Simulation summary

formula, symmetry, system, method, result
ScHf2ZrOs4 intermetallic, #139, spin-orbit: if heavy, "the Boltzmann equation for a metal (on r2SCAN's electron-phonon coupling, with PBEsol's spin-orbit correction)", "phonon contribution to the electrical resistivity at 300 K at the r2SCAN level, with any spin-orbit coupling (SOC) correction included 3.51 μΩ·cm; r2SCAN electron-phonon resistivity at 300 K in the lowest-resistivity direction, including any SOC correction 3.49 μΩ·cm; ρ_max/ρ_min over directions (r2SCAN, SOC-corrected where applicable) 1.01; r2SCAN electron mean free path at 300 K, including any spin-orbit correction 55.0 nm; Drude relaxation time at 300 K 57.6 fs; 300 K resistivity of 8-nm-wide square nanowires from r2SCAN, corrected for spin-orbit interaction where applicable 25.0 μΩ·cm"
Cs4B6Sb11, R3, -, HSE06, V/N 35.8 Å³/atom
BaAlON, Pbca, -, HSE06, calculated E_gap 3.61 eV
BePtO3, R-3c, -, HSE06, calculated smallest valence-to-conduction band separation at the same k-point 2.71 eV; calculated band gap with SOC 2.67 eV; density 9.09 g/cm³; energy above the lowest-energy combination of other phases 106 meV/atom
AlIr2ReY4CaH24, #156, -, r2SCAN, B0 64 GPa
Ta6Nb4O7, I4/mmm, -, r2SCAN, net spin moment 0.00 μB/atom
Mg6BaSi2As2, #139, temperature: 300, r2SCAN, lattice thermal conductivity κL in the c direction at 300 K from the phonon BTE with the r2SCAN functional 0.54 W m-1 K-1
Mg4NiO5, I4/mmm, -, r2SCAN+U, modulus of elasticity in shear 128 GPa; Young's modulus 309 GPa
thallium indium sulfide TlIn3S3, #58, "temperature: 600, bands: hse06, carriers: electrons, doping: 19", "strained cells' levels (r2SCAN, without spin-orbit coupling)", deformation potential constant E1 for electrons 1.9 eV
titanium rhenium silicide Ti2ReSi6, #21, spin-orbit: if heavy, "the bands' velocities (r2SCAN, with PBEsol's spin-orbit correction)", plasma energy ħω_p (r2SCAN) 3.16 eV
Cu4Al4Si7P12Se4, P-4, -, "MPB, on r2SCAN with the gap of HSE06", smallest distance between the centers of two waveguides for 1310 nm light 1026 nm
mercury tin selenide HgSnSe2, #156, "carriers: holes, per-atom: 0.05", r2SCAN, "superconducting critical temperature Tc at a hole concentration of 0.05 per atom in r2SCAN 1.9 K; r2SCAN superconducting transition temperature from anisotropic theory with 0.05 holes per atom 2.0 K; λ (r2SCAN, 0.05 holes/atom) 0.59; logarithmic average frequency of the Eliashberg function α²F(ω) from r2SCAN with 0.05 doped holes per atom 8.4 meV"